Ti2Co2Ag (space group P4/mbm) / r²SCAN / Bader partial charge averaged over Ti sites: 1.33 e / Bader partial charge averaged over Co sites: -1.07 e / Bader partial charge averaged over Ag sites: -0.52 e
PdLa2Si (space group #11) / r²SCAN / σ_abs/V for a small spherical nanoparticle in water at λ = 400–700 nm: 18 μm²/μm³ / σ_abs/V for a small spherical nanoparticle in water at λ = 700–1350 nm: 6.3 μm²/μm³
Na2CuMnF8 (space group C2/m) / r2SCAN+U / E(VB) − E(VB−1) in the spin channel of the valence-band maximum: 0.38 eV
InAu2Ca8 (space group #12) / r²SCAN / shortest Ca–Au bond length: 3.03 Å / shortest Ca–In bond length: 3.33 Å
ZnPtY2 (space group #225) / r²SCAN / interband contribution to ε_2 at 3 eV: 7.3 / interband contribution to ε_2 at 5 eV: 8.8
Cu3Se2O6F2 (space group #12) / r2SCAN+U+rVV10 / Bader volume averaged over Cu sites: 10.5 Å³ / Bader volume averaged over Se sites: 14.4 Å³ / Bader volume averaged over O sites: 13.0 Å³ / Bader volume averaged over F sites: 15.6 Å³
C3H9Cl2N5 (space group #2) / r2SCAN + SOC / valence-band spin splitting: 0.00 meV / spin-splitting parameter α of the valence band: 0.00 eV Å / SOC-induced conduction-band spin splitting: 0.00 meV / spin-splitting parameter α of the conduction band: 0.00 eV Å
Zn2CeRbBr8 (space group #148) / r2SCAN+U / magnetic moment: 0.08 μ_B/atom
Ag3CuPd2 (space group #2) / r²SCAN / Bader volume averaged over Pd sites: 16.4 Å³ / Bader volume averaged over Cu sites: 12.4 Å³ / Bader volume averaged over Ag sites: 15.9 Å³
Zn4Au2Rh (space group #139) / r²SCAN / real permittivity ε′ at 633 nm: -15 / optical dielectric constant (imaginary part, 633 nm): 7.8
Ir3RuLa2As4 (space group #115) / r²SCAN / 5d orbital population per Ir atom (occupied states): 7.9 / occupied Ir 5d band center relative to the Fermi level: -3.30 eV / 4s orbital population per As atom (occupied states): 1.5 / occupied As 4s band center relative to the Fermi level: -12.23 eV / 4p orbital population per As atom (occupied states): 3.4 / occupied As 4p band center relative to the Fermi level: -4.77 eV
AgPd2RhBa8 (space group #10) / r²SCAN / shortest Ba–Rh bond length: 3.07 Å / shortest Ba–Pd bond length: 3.16 Å / shortest Ba–Ag bond length: 3.32 Å